Crystal  Case  Method  Remark  Result
Si_Mo substitutional defect in amorphous Mo2C  mean over sites  PBEsol on r2SCAN geometries  not checked against measurements; a learned potential made the glass; some hops differ from the host atom's; sites were chosen for an easy hop of the host's atom  binding energy to a neighboring Mo vacancy (positive = attractive) 0.15 eV
Zr_Mo substitutional defect in amorphous Mo2C  mean over sites  r²SCAN  not checked against measurements; a learned potential made the glass; only 2 sites gave a value; sites were chosen for an easy hop of the host's atom  binding energy to a neighboring Mo vacancy (positive = attractive) 0.55 eV; jump barrier into an adjacent molybdenum vacancy 0.77 eV; E_a(vacancy hop) − E_a(Mo self-hop), from barrier difference minus vacancy binding -0.94 eV